Q: What does HSE06 give for BaTaO3 (space group Pm-3m)?
A: The bulk elastic modulus is 198 GPa.

Q: What does r2SCAN give for Ga3SiCN3 (space group Pm)?
A: The bulk elastic modulus is 203 GPa.

Q: What does r2SCAN give for tin dioxide (space group Fd-3m)?
A: The bulk elastic modulus is 96 GPa.
In experiments on SnO2 (cassiterite, P42/mnm), the bulk modulus is 200 GPa (isothermal).

Task: estimate the MACE-MPA-0 (machine-learned potential) result for Ir2Co2PbGeO12 (space group P31m).
Answer: bulk elastic modulus 86 GPa

Task: estimate the PBEsol result for Cd2Zn3S2Se3 (space group Imm2).
Answer: bulk elastic modulus 64 GPa

Task: estimate the PBEsol result for Cs4RbCuSb2 (space group R-3m).
Answer: bulk elastic modulus 14 GPa

Q: What does PBEsol give for La5Ag4Sn (space group P4/mmm)?
A: The bulk elastic modulus is 58 GPa.

Q: What does PET-OMAD-S (machine-learned potential) give for TaNbW4Mo10 (space group P4/mmm)?
A: The bulk elastic modulus is 258 GPa.

Task: estimate the PBEsol result for M'-type lutetium tantalate.
Answer: bulk elastic modulus 148 GPa

Task: estimate the PET-OMat-S+D3(BJ) (machine-learned potential) result for Al4GaN3As2 (space group P1).
Answer: bulk elastic modulus 123 GPa

Task: estimate the SevenNet-0+D3(BJ) (machine-learned potential) result for Sn2GeSi (space group P21/m).
Answer: bulk elastic modulus 50 GPa

Task: estimate the r2SCAN result for La4SnPbO10 (space group P2/m).
Answer: bulk elastic modulus 153 GPa

Task: estimate the BLYP+D3(BJ) result for Cs2NH5 (space group Cm) (remark: doubtful: it relaxed to a cell whose proportions differ from the given one's by over 8%).
Answer: bulk elastic modulus 11 GPa

Q: What does r2SCAN give for Co4NiCu (space group P3m1)?
A: The bulk elastic modulus is 209 GPa.

Q: What does PET-OMat-S (machine-learned potential) give for Ta3Nb3Ga2N2 (space group Cm)?
A: The bulk elastic modulus is 195 GPa.

Task: estimate the PET-OMat-S (machine-learned potential) result for CuGa3Ge (space group P3121).
Answer: bulk elastic modulus 61 GPa

Q: What does PBEsol give for Ca4Mg (space group P-421c)?
A: The bulk elastic modulus is 19 GPa.

Q: What does MACE-MPA-0+D3(BJ) (machine-learned potential) give for Hf2ZrN2O3 (space group Amm2)?
A: The bulk elastic modulus is 183 GPa.

Task: estimate the PET-OMAD-S (machine-learned potential) result for Mg4IrPtIn2 (space group P-6m2).
Answer: bulk elastic modulus 89 GPa

Q: What does PET-OMat-S (machine-learned potential) give for Cs2MgSi (space group Cmcm)?
A: The bulk elastic modulus is 10 GPa.

Task: estimate the PBEsol result for Hf2Zn3 (space group Cmcm).
Answer: bulk elastic modulus 121 GPa

Task: estimate the SevenNet-0 (machine-learned potential) result for SrMgO2 (space group P3121).
Answer: bulk elastic modulus 83 GPa

Q: What does HSE06 give for CsKLi2Cd2O4 (space group Cm)?
A: The bulk elastic modulus is 49 GPa.

Task: estimate the HSE06 result for MgY2Zn2Cd2 (space group C2/m).
Answer: bulk elastic modulus 59 GPa